DFT results

## ZrN [Fm-3m], added In atom, having taken the site of one N, which it pushed off
r2SCAN results
Bader charge of In: -0.71 e
magnetic moment of In: 0 μB
relaxation volume: 30.8 Å³
shortest In-N distance: 2.03 Å
shortest In-Zr distance: 2.51 Å

## AlRh [Pm-3m], indium diffusion by exchange with a vacancy, replacing aluminum, with an aluminum-site vacancy as its partner
r2SCAN results
Bader charge of In (in the lowest state): 0.66 e
magnetic moment of In (in the lowest state): 0 μB
relaxation volume (in the lowest state): 1.3 Å³
shortest In-Rh distance (in the lowest state): 2.62 Å
shortest In-Al distance (in the lowest state): 3.00 Å

## Ta5N6 [P6_3/mcm], one added atom of indium, on a Ta site, having kicked out the Ta atom
r2SCAN results
Bader charge of In: 1.79 e
magnetic moment of In: 0 μB
relaxation volume: 12.8 Å³
shortest In-N distance: 2.14 Å

## InP, S_P-N_P pair, charge state +1
r2SCAN results
Bader charge of In (one atom 1.4 Å from the defect's centre): 1.02 e
Bader charge of In (mean over 2 atoms 3.1 Å from the defect's centre): 0.96 e
Bader charge of In (mean over 2 atoms 3.4 Å from the defect's centre): 0.88 e
Bader charge of P (mean over 4 atoms 3.5 Å from the defect's centre): -0.82 e
Bader charge of In (one atom 4.1 Å from the defect's centre): 0.95 e
Bader charge of In (one atom 4.5 Å from the defect's centre): 0.88 e

## bare (111) slab of bixbyite-phase In2O3, surface In atom (bonded to 4 O, and to 2 F of the adsorbate; 1.0 Å below the adsorbate-free surface's top heavy atom) beside reacted WF6 (split into F5W (on In and O) and F (on In)), adsorbate coverage of 0.56 per nm²
r²SCAN on r²SCAN+rVV10 geometries results
remark: other products may be lower
Bader charge of In (ground state): 1.97 e
Bader charge of In (with the core hole, counting its charge): 2.42 e